| crystal | symmetry | system | theory | remark | result |
|---|---|---|---|---|---|
| TaPCl | Cm | -2% biaxial strain in the (001) plane | MS0 | - | density of states within about 0.2 eV of the Fermi level 0.342 states/eV per atom |
| BiLaO₄ | C2/c | +0.5% uniaxial strain along [010] | GGA-PBEsol | - | volume 15 Å³/atom |
| WTiS₃Se | P3m1 | on the lattice of NbWS3Se | r2SCAN+D3(BJ) | - | density of states within about 0.4 eV of the Fermi level 0.262 states/eV per atom; shear modulus (Hill average) 30.29 GPa; Young's modulus (Hill average) 75.72 GPa; elastic constant C11 191.8 GPa; elastic constant C12 54.20 GPa; elastic constant C13 8.19 GPa |
| ZrSn₂S₄Te₂ | P-3m1 | at 2 GPa | r2SCAN+rVV10 | - | volume 25 Å³/atom |
| CuTcF₆ | R-3 | -1.5% biaxial strain in the (0001) plane | SevenNet-0 (machine-learned potential) | - | volume 14 Å³/atom |
| MoS₃ (molybdenum trisulfide) | Pbcn | - | HSE | - | calculated smallest direct gap 1.719 eV |
| B₄NP₂Sb | Pm | - | optPBE-vdW | doubtful: it includes the strain energy of another functional's geometry | energy of formation 0.2 eV/atom |
| Mn2Au3Al | P4mm | - | r²SCAN | - | net moment 1.4 μB/atom |
| Al₂STe₂ | Imm2 | - | PET-MAD-S 1.6+D3(BJ) (machine-learned potential) | - | bulk modulus 28 GPa |
| Cs2CuF4 | I4/mmm | - | r²SCAN | - | density of states within about 0.2 eV of the Fermi level 0.059 states/eV per atom; spin polarisation near the Fermi level -100 %; largest spin moment on one atom 0.775 μB |
| CoRu₃Sc₂ | R-3m | +1% uniaxial strain along [0001] | HSE | - | calculated band gap 0.0 eV |
| C₇H₆N₄Se₃ | P-1 | - | rVV10 | - | shear modulus (Hill average) 4.89 GPa; Young's modulus (Hill average) 12.94 GPa; Poisson's ratio (Hill average) 0.324 |
| Sn₂Mn₂U | I4/mmm | - | PET-OMat-S (machine-learned potential) | not the ground state; doubtful: it relaxed to a cell whose proportions differ from the given one's by over 8% | elastic constant C11 27.61 GPa; elastic constant C12 50.62 GPa; elastic constant C13 38.63 GPa; elastic constant C33 85.48 GPa; elastic constant C44 2.13 GPa |
| SbPSe | P4/nmm | - | HSE12 | - | calculated band gap 0.0 eV |
| ordered Ta₀.₇₅Nb₀.₂₅N | Imm2 | -0.5% biaxial strain in the (010) plane | PET-OMat-S (machine-learned potential) | - | energy relative to the unstrained cell 1.274 meV/atom; mean in-plane stress, positive in tension -3.803 GPa |
| Fe₃V | I4/mmm | - | AM05+SOC | doubtful | density of states within about 0.2 eV of the Fermi level 0.771 states/eV per atom; largest spin moment on one atom 2.294 μB; largest orbital moment on one atom, in size 0.062 μB |